Computed values

We ran r2SCAN with HSE06 band edges on interstitial H in Li2Pt(IO3)6 (P3) (remark: further charges may be stable) and found that its ZPL for capture of a valence-band hole (initial charge state 0) is 2.31 eV, its dFC (hole capture, initial charge state 0) is 1.01 eV, its mean phonon energy of the q → q + 1 hole-capture transition with q = 0 is 59 meV, its lower limit of the Huang-Rhys parameter for hole capture at q = 0 is 17.2, its classical energy barrier for hole capture by multiphonon emission at charge 0 is 0.42 eV and its emission peak energy for radiative hole capture in charge state 0 is 1.30 eV.
We ran r2SCAN on the MgPd5 (001) surface (No. 65) (terminated by MgPd2 over 3 Pd) and found that its workfunction is 4.50 eV.
We ran r2SCAN on the (100) surface of Sr2SnGe (P21/m) (ending in Ge over Sr) and found that its mean of the two principal surface stresses (tension positive) is 0.0 N/m.
When CuGePS (No. 160) is calculated with r2SCAN, the ΔHf is -0.29 eV per atom.
When the (31-1) surface of Ca2NiRuO6 (C2/m) (ending in half a plane of O over half a plane of O and O) is calculated with r2SCAN, the out-of-plane displacement of outer oxygen atoms (positive away from the slab centre) is -0.10 Å.
When a neutral Mg vacancy in MgRuSn4 (No. 140) (Mg-rich) is calculated with r2SCAN, the ΔEf is 0.23 eV.
We ran DD-RSH-CAM on O on N's site in LiN3 (C2/m) (site 4i at 0.38 0 0.26) and found that its (3-/2-) triple acceptor level above the valence band is 6.99 eV and its (3-/2-) triple acceptor level below the conduction band is 0.04 eV.
When an Al vacancy in chalcopyrite GaAlP2 is calculated with r2SCAN with HSE06 band edges (remark: further charges may be stable), the ZPL for capture of a valence-band hole (initial charge state -2) is 1.19 eV, the dFC (hole capture, initial charge state -2) is 0.17 eV, the mean phonon energy of the q → q + 1 hole-capture transition with q = -2 is 26 meV, the lower limit of the Huang-Rhys parameter for hole capture at q = -2 is 6.5, the classical energy barrier for hole capture by multiphonon emission at charge -2 is 1.51 eV and the emission peak energy for radiative hole capture in charge state -2 is 1.02 eV.